- CaTi2O5 in Pmmn, temperature: 300: HSE06 lattice thermal conductivity along c at 300 K by the Boltzmann equation in HSE06 3.46 W/(m K)
- CaY4Si3O13 in P63, temperature: 300: HSE06 lattice thermal conductivity along c at 300 K by the Boltzmann equation in HSE06 1.79 W/(m K)
- double perovskite La2ZnTiO6, temperature: 300: HSE06 lattice thermal conductivity along c at 300 K by the Boltzmann equation in HSE06 3.47 W/(m K)
- Cs2Pd3S4 in Fmmm, temperature: 300: HSE06 lattice thermal conductivity along c at 300 K by the Boltzmann equation in HSE06 0.22 W/(m K)